Calculated properties

## bare Rh(111), surface Rh atom (bonded to 9 Rh, and to Cl of the adsorbate; 0.1 Å above the adsorbate-free surface's top heavy atom) beside intact adsorbed ZrCl4, coverage 1.01 per nm²
r2SCAN+rVV10 results
d_min(Rh–Rh): 2.64 angstrom
maximum bond distance r_max(Rh–Rh): 2.76 angstrom
bond length between surface Rh and adsorbate Cl: 2.50 angstrom

## a stack of amorphous HfO2 between Ru(0001) electrodes, interface 1
LAK results
remark: one small model of the interface; the same calculation in HSE06 failed its lab check on electron barriers
hole barrier height from the Fermi level to the oxide VBM: 2.66 eV